First-principles data

Cs3RbGe2Cl6Br2 in Amm2 / LDA (remark: doubtful: it includes the strain energy of another functional's geometry) / excess enthalpy over a mechanical mixture of I4mm Cs2GeCl3Br and I4mm Rb2GeCl3Br: 2.266 meV per atom
CsRbGeCl3Br in Amm2 / N12-SX (remark: doubtful: it includes the strain energy of another functional's geometry) / excess enthalpy over a mechanical mixture of I4mm Cs2GeCl3Br and I4mm Rb2GeCl3Br: 2.116 meV per atom